Simulation summary

Compound	System	Functional	Remark	Shortest cross-vacancy N-N distance [Å]
a Ti vacancy in a stack of monoclinic HfO2(010) between TiN(001) electrodes with 7.5 more O per nm²	4.4 Å inside the electrode from interface 1, at a site bonded to 6 N, 9.4×10¹³ per cm²	r2SCAN	one site in one model	2.97